Q: What does DFT (PBEsol) give for Mn2IrCo2CuAl2 in P-4m2 (P-4m2 chemical order, 100% hetero-pairs)?
A: The density of states within about 0.4 eV of the Fermi level is 0.576 states/eV per atom, the spin polarisation near the Fermi level is 22.64 % and the largest spin moment on one atom is 3.019 μB.

Task: estimate the DFT (r2SCAN) result for Zr3Bi2Sb in Cmcm (ε_[010] = -3%, uniaxial).
Answer: lattice constant a 3.898 Å, lattice constant b 10.40 Å, lattice constant c 14.45 Å, density 9.228 g/cm³, mean distance to the nearest neighbour 2.926 Å and shortest distance from Bi to its first shell of neighbours 2.899 Å